CoNi7Si3Ge (Pm); RPBE (remark: doubtful: it includes the strain energy of another functional's geometry); formation energy: -0.4 eV/atom
V4GaS8 (F-43m); DFT (PBE); formation energy: -0.9 eV/atom
In2Pb2O5 (Ima2, no. 46); SevenNet-0+D3(BJ) (machine-learned potential); formation energy: -1.4 eV/atom
AuBiTe2 (R3m); r2SCAN meta-GGA (remark: doubtful: it includes the strain energy of another functional's geometry); formation energy: 0.0 eV/atom
ordered Zr0.5Ti0.5O2 (P2_1, no. 4); SevenNet-l3i5 (machine-learned potential); formation energy: -3.1 eV/atom [measured: ZrTiO4 (Pbcn): formation enthalpy = -2024.1 kJ/mol (298 K)]
InGaAsSb (R3m, no. 160); rev-vdW-DF2; formation energy: -0.1 eV/atom
In5P4As (R3m); DFT (PBE); formation energy: -0.2 eV/atom
ordered AlSe0.5S0.5 (R3m, no. 160); r²SCAN+D3(BJ); formation energy: -0.9 eV/atom
Ni3FeB4 (Cm, no. 8); DFT (PBE) (remark: doubtful: it includes the strain energy of another functional's geometry); formation energy: -0.3 eV/atom
SnRuSr2O6 (P4/mmm, no. 123); DFT (PBE); formation energy: -1.9 eV/atom
Al2GaGdO6 (Cm, no. 8); MACE-MPA-0 (machine-learned potential); formation energy: -2.9 eV/atom
ZnNi3Mn2 (P4/mmm, no. 123); vdW-DF2 (remark: doubtful: it includes the strain energy of another functional's geometry); formation energy: -0.1 eV/atom
B3Bi3N8 (P-6); DFT (PBE) (remark: doubtful: it includes the strain energy of another functional's geometry); formation energy: 0.7 eV/atom
NbScSr2O6 (I4/mmm, no. 139); DFT (PBE) (remark: doubtful: it includes the strain energy of another functional's geometry); formation energy: -3.0 eV/atom
BiNbLi2O6 (R3, no. 146); DFT (PBE); formation energy: -1.8 eV/atom
MoCrO6 (P4/mmm, no. 123); DFT (PBEsol) (remark: doubtful); formation energy: -1.6 eV/atom
δ-NbN; DFT (PBE); formation energy: -1.0 eV/atom [measured: NbN (phase not stated): formation enthalpy = -59 kcal/mol (298 K)]
ordered In0.5Ga0.5As (Cm, no. 8); MS2 (remark: doubtful: it includes the strain energy of another functional's geometry); formation energy: -0.3 eV/atom
In4TeSeS2 (P3m1, no. 156); PBE+D3(BJ); formation energy: -0.5 eV/atom
GeHf2O6 (C222, no. 21); DFT (PBEsol) (remark: doubtful: it includes the strain energy of another functional's geometry); formation energy: -2.8 eV/atom
Hf3W3Ti2C4 (P3m1); SevenNet-l3i5 (machine-learned potential); formation energy: -0.2 eV/atom
Al3Cu2Ag2 (I4mm, no. 107); WC (remark: doubtful: it includes the strain energy of another functional's geometry); formation energy: -0.1 eV/atom
CrHfCN (P3m1, no. 156); DFT (PBE); formation energy: -0.4 eV/atom
Zn2Mg2S3Se (P3m1, no. 156); DFT (PBEsol); formation energy: -1.0 eV/atom